{"formula": "gas-phase reaction GeF(OH)3 → GeF(OH)2 + OH", "xc": "a collision-limit estimate on ωB97M(2)//PBE0-D3(BJ)", "remark": "not checked against measurements", "upper limit of log10 k∞ (k∞ in s⁻¹) at 200 °C": -30.8, "upper limit of log10 k∞ (k∞ in s⁻¹) at 300 °C": -22.3, "upper limit of log10 k∞ (k∞ in s⁻¹) at 400 °C": -16.4}
{"formula": "gas-phase reaction Ir(Me-amd)(C2H4)2 → Ir(C2H4)2 + Me-amd", "case": "Me-amd: N,N'-dimethylacetamidinato", "xc": "a collision-limit estimate on PBE0-D3(BJ)", "remark": "not checked against measurements", "upper limit of log10 k∞ (k∞ in s⁻¹) at 200 °C": -16.0, "upper limit of log10 k∞ (k∞ in s⁻¹) at 300 °C": -9.7, "upper limit of log10 k∞ (k∞ in s⁻¹) at 400 °C": -5.3}
{"formula": "gas-phase reaction In(iPr-fmd)3 → In(iPr-fmd)2 + iPr-fmd", "case": "iPr-fmd: N,N'-diisopropylformamidinato", "xc": "a collision-limit estimate on ωB97M(2)//PBE0-D3(BJ)", "remark": "not checked against measurements", "upper limit of log10 k∞ (k∞ in s⁻¹) at 200 °C": -16.1, "upper limit of log10 k∞ (k∞ in s⁻¹) at 300 °C": -9.3, "upper limit of log10 k∞ (k∞ in s⁻¹) at 400 °C": -4.4}
{"formula": "the gas-phase reaction Al(OH)3 → Al(OH)2 + OH", "xc": "a collision-limit estimate on r2SCAN-D4//PBE0-D3(BJ)", "remark": "not checked against measurements", "upper limit of log10 k∞ (k∞ in s⁻¹) at 200 °C": -38.6, "upper limit of log10 k∞ (k∞ in s⁻¹) at 300 °C": -28.7, "upper limit of log10 k∞ (k∞ in s⁻¹) at 400 °C": -21.8}
{"formula": "gas-phase reaction Y(NEt2)3 → Y(NEt2)2 + NEt2", "xc": "a collision-limit estimate on CCSD(T)//PBE0-D3(BJ)", "remark": "not checked against measurements", "upper limit of log10 k∞ (k∞ in s⁻¹) at 200 °C": -19.6, "upper limit of log10 k∞ (k∞ in s⁻¹) at 300 °C": -12.5, "upper limit of log10 k∞ (k∞ in s⁻¹) at 400 °C": -7.5}
{"formula": "gas-phase reaction CrCp(CO)2(NO) → Cr(CO)2(NO) + Cp", "xc": "a collision-limit estimate on r2SCAN-D4//PBE0-D3(BJ)", "remark": "not checked against measurements; the functionals disagree widely", "upper limit of log10 k∞ (k∞ in s⁻¹) at 200 °C": -29.2, "upper limit of log10 k∞ (k∞ in s⁻¹) at 300 °C": -20.1, "upper limit of log10 k∞ (k∞ in s⁻¹) at 400 °C": -13.8}
{"formula": "gas-phase reaction SnMe3(SiH3) → SnMe3 + SiH3", "xc": "a collision-limit estimate on r2SCAN-D4//PBE0-D3(BJ)", "remark": "not checked against measurements", "upper limit of log10 k∞ (k∞ in s⁻¹) at 200 °C": -10.3, "upper limit of log10 k∞ (k∞ in s⁻¹) at 300 °C": -5.3, "upper limit of log10 k∞ (k∞ in s⁻¹) at 400 °C": -1.8}
{"formula": "gas-phase reaction SnMe3(SH) → SnMe3 + SH", "xc": "a collision-limit estimate on ωB97M-V//PBE0-D3(BJ)", "remark": "not checked against measurements", "upper limit of log10 k∞ (k∞ in s⁻¹) at 200 °C": -18.6, "upper limit of log10 k∞ (k∞ in s⁻¹) at 300 °C": -12.4, "upper limit of log10 k∞ (k∞ in s⁻¹) at 400 °C": -8.0}
{"formula": "gas-phase reaction BiH2Et → BiH2 + Et", "xc": "a collision-limit estimate on r2SCAN-D4//PBE0-D3(BJ)", "remark": "not checked against measurements", "upper limit of log10 k∞ (k∞ in s⁻¹) at 200 °C": 0.2, "upper limit of log10 k∞ (k∞ in s⁻¹) at 300 °C": 3.4, "upper limit of log10 k∞ (k∞ in s⁻¹) at 400 °C": 5.7}
{"formula": "gas-phase reaction GaMe3(PMe3) → GaMe3 + PMe3", "xc": "a collision-limit estimate on PBE0-D3(BJ)", "remark": "not checked against measurements", "upper limit of log10 k∞ (k∞ in s⁻¹) at 200 °C": 9.3, "upper limit of log10 k∞ (k∞ in s⁻¹) at 300 °C": 10.8, "upper limit of log10 k∞ (k∞ in s⁻¹) at 400 °C": 11.8}
{"formula": "the gas-phase reaction SnMe3(OMe) → SnMe2(OMe) + Me", "xc": "a collision-limit estimate on CCSD(T)//PBE0-D3(BJ)", "remark": "not checked against measurements", "upper limit of log10 k∞ (k∞ in s⁻¹) at 200 °C": -13.5, "upper limit of log10 k∞ (k∞ in s⁻¹) at 300 °C": -7.9, "upper limit of log10 k∞ (k∞ in s⁻¹) at 400 °C": -4.0}
{"formula": "gas-phase reaction ZrCp2(OH)2 → ZrCp2(OH) + OH", "xc": "a collision-limit estimate on ωB97M-V//PBE0-D3(BJ)", "remark": "not checked against measurements", "upper limit of log10 k∞ (k∞ in s⁻¹) at 200 °C": -29.7, "upper limit of log10 k∞ (k∞ in s⁻¹) at 300 °C": -21.2, "upper limit of log10 k∞ (k∞ in s⁻¹) at 400 °C": -15.3}
{"formula": "the gas-phase reaction La(OtBu)3 → La(OtBu)2 + OtBu", "xc": "a collision-limit estimate on PBE0-D3(BJ)", "remark": "not checked against measurements", "upper limit of log10 k∞ (k∞ in s⁻¹) at 200 °C": -28.4, "upper limit of log10 k∞ (k∞ in s⁻¹) at 300 °C": -19.9, "upper limit of log10 k∞ (k∞ in s⁻¹) at 400 °C": -14.0}
{"formula": "the gas-phase reaction [Pb(OEt)2]2 → 2 Pb(OEt)2", "xc": "a collision-limit estimate on ωB97M(2)//PBE0-D3(BJ)", "remark": "not checked against measurements", "upper limit of log10 k∞ (k∞ in s⁻¹) at 200 °C": 0.4, "upper limit of log10 k∞ (k∞ in s⁻¹) at 300 °C": 3.7, "upper limit of log10 k∞ (k∞ in s⁻¹) at 400 °C": 6.1}
{"formula": "the gas-phase reaction WO(OH)4 → WO(OH)3 + OH", "xc": "a collision-limit estimate on ωB97M-V//PBE0-D3(BJ)", "remark": "not checked against measurements", "upper limit of log10 k∞ (k∞ in s⁻¹) at 200 °C": -24.0, "upper limit of log10 k∞ (k∞ in s⁻¹) at 300 °C": -16.6, "upper limit of log10 k∞ (k∞ in s⁻¹) at 400 °C": -11.4}
{"formula": "gas-phase reaction YCl → Y + Cl", "xc": "a collision-limit estimate on ωB97M(2)//PBE0-D3(BJ)", "remark": "not checked against measurements", "upper limit of log10 k∞ (k∞ in s⁻¹) at 200 °C": -41.4, "upper limit of log10 k∞ (k∞ in s⁻¹) at 300 °C": -31.5, "upper limit of log10 k∞ (k∞ in s⁻¹) at 400 °C": -24.6}
{"formula": "gas-phase reaction Pt(iPr-amd)2 → Pt(iPr-amd) + iPr-amd", "case": "iPr-amd: N,N'-diisopropylacetamidinato", "xc": "a collision-limit estimate on PBE0-D3(BJ)", "remark": "not checked against measurements", "upper limit of log10 k∞ (k∞ in s⁻¹) at 200 °C": -26.2, "upper limit of log10 k∞ (k∞ in s⁻¹) at 300 °C": -17.7, "upper limit of log10 k∞ (k∞ in s⁻¹) at 400 °C": -11.8}
{"formula": "gas-phase reaction GaPh3 → GaPh2 + Ph", "xc": "a collision-limit estimate on ωB97M-V//PBE0-D3(BJ)", "remark": "not checked against measurements", "upper limit of log10 k∞ (k∞ in s⁻¹) at 200 °C": -20.5, "upper limit of log10 k∞ (k∞ in s⁻¹) at 300 °C": -13.2, "upper limit of log10 k∞ (k∞ in s⁻¹) at 400 °C": -8.2}
{"formula": "gas-phase reaction In(Me-amd) → In + Me-amd", "case": "Me-amd: N,N'-dimethylacetamidinato", "xc": "a collision-limit estimate on r2SCAN-D4//PBE0-D3(BJ)", "remark": "not checked against measurements; spin-orbit coupling is treated only roughly", "upper limit of log10 k∞ (k∞ in s⁻¹) at 200 °C": -17.1, "upper limit of log10 k∞ (k∞ in s⁻¹) at 300 °C": -11.3, "upper limit of log10 k∞ (k∞ in s⁻¹) at 400 °C": -7.2}
{"formula": "the gas-phase reaction Si(OMe)3(OPh) → Si(OMe)3 + OPh", "xc": "a collision-limit estimate on ωB97M-V//PBE0-D3(BJ)", "remark": "not checked against measurements", "upper limit of log10 k∞ (k∞ in s⁻¹) at 200 °C": -30.3, "upper limit of log10 k∞ (k∞ in s⁻¹) at 300 °C": -21.5, "upper limit of log10 k∞ (k∞ in s⁻¹) at 400 °C": -15.3}
{"formula": "gas-phase reaction Mn(allyl)2 → Mn(allyl) + allyl", "xc": "a collision-limit estimate on r2SCAN-D4//PBE0-D3(BJ)", "remark": "not checked against measurements; a ground state's spin is unsure", "upper limit of log10 k∞ (k∞ in s⁻¹) at 200 °C": -4.7, "upper limit of log10 k∞ (k∞ in s⁻¹) at 300 °C": -0.4, "upper limit of log10 k∞ (k∞ in s⁻¹) at 400 °C": 2.6}
{"formula": "gas-phase reaction CoCl2(tmeda) → CoCl2 + tmeda", "case": "tmeda: tetramethylethylenediamine", "xc": "a collision-limit estimate on ωB97M(2)//PBE0-D3(BJ)", "remark": "not checked against measurements", "upper limit of log10 k∞ (k∞ in s⁻¹) at 200 °C": -6.2, "upper limit of log10 k∞ (k∞ in s⁻¹) at 300 °C": -1.9, "upper limit of log10 k∞ (k∞ in s⁻¹) at 400 °C": 1.1}
{"formula": "the gas-phase reaction AlH2Cl → AlHCl + H", "xc": "a collision-limit estimate on r2SCAN-D4//PBE0-D3(BJ)", "remark": "not checked against measurements", "upper limit of log10 k∞ (k∞ in s⁻¹) at 200 °C": -20.0, "upper limit of log10 k∞ (k∞ in s⁻¹) at 300 °C": -13.5, "upper limit of log10 k∞ (k∞ in s⁻¹) at 400 °C": -9.0}
{"formula": "gas-phase reaction ZrCp2Br2 → ZrCp2Br + Br", "xc": "a collision-limit estimate on ωB97M-V//PBE0-D3(BJ)", "remark": "not checked against measurements", "upper limit of log10 k∞ (k∞ in s⁻¹) at 200 °C": -21.3, "upper limit of log10 k∞ (k∞ in s⁻¹) at 300 °C": -14.6, "upper limit of log10 k∞ (k∞ in s⁻¹) at 400 °C": -9.9}